monoclinic MnCr<sub>2</sub>TiO<sub>8</sub> [Cm] by DFT-PBEsol -> net magnetization 0.6 μB/atom
monoclinic FeCaBaN<sub>2</sub> [C2/m] by DFT-HSE06 (remark: not the ground state) -> net magnetization 0.6 μB/atom